DFT results

formula; symmetry; case; method; remark; formation energy [eV]
Al₃As₂Ga₃N₄; P3m1, #156; neutral vacancy on the Ga sublattice (next to 4 N), 36-atom cell, from the pure elements; DFT (PBEsol); -; 0.7
As₂Na₂Th; P-3m1, #164; neutral vacancy on the Th sublattice, 45-atom cell, from the pure elements; DFT (PBEsol); doubtful: the cell isn't fully relaxed; 7.4
SnGe3Si12; Cm; neutral Si interstitial, 48-atom cell, from the pure elements; HSE06 hybrid DFT; doubtful: it includes the strain energy of another functional's geometry; 3.1
LaAgSb2; P4/nmm; neutral Sb vacancy (8-fold site), 32-atom cell, from the pure elements; PET-MAD-S 1.6 (machine-learned potential); -; 1.4
La₄O₁₂Zr₃; R-3, #148; neutral vacancy on the O sublattice (3-fold site), 38-atom cell, from the pure elements; r2SCAN meta-GGA; -; 6.7
PdCo2Ta4Se12; -; neutral Ta-on-Co antisite in a sheet, 38-atom cell, from the pure elements; r2SCAN meta-GGA; doubtful: it includes the strain energy of another functional's geometry; 0.1
Ag₆AlMg₅; C2/m, #12; neutral Mg-on-Ag antisite (next to 6 Ag, 2 Al and 6 Mg), 24-atom cell, from the pure elements; HSE06 hybrid DFT; doubtful: it includes the strain energy of another functional's geometry; 0.6
SnTi₂Zn; P4/mmm, #123; neutral vacancy on the Sn sublattice, 32-atom cell, from the pure elements; r2SCAN meta-GGA; -; 3.2
Sn₂Ti; Fddd, #70; neutral vacancy on the Sn sublattice (4-fold site), 36-atom cell, Ti-rich; N12; doubtful: it includes the strain energy of another functional's geometry; 2.4
covellite copper monosulfide; -; neutral vacancy on the Cu sublattice (3-fold site), 36-atom cell, S-rich; HSE06 hybrid DFT; doubtful: it includes the strain energy of another functional's geometry; 0.9
Al₂IrMo₁₂Ni; Pmm2, #25; neutral vacancy on the Al sublattice (site 1 of 2), 32-atom cell, from the pure elements; BEEF-vdW; doubtful: it includes the strain energy of another functional's geometry; 3.7
Pd₄Sr₂Zn₅; Fmmm, #69; neutral vacancy on the Pd sublattice, 33-atom cell, from the pure elements; HSE06 hybrid DFT; doubtful: it includes the strain energy of another functional's geometry; 1.9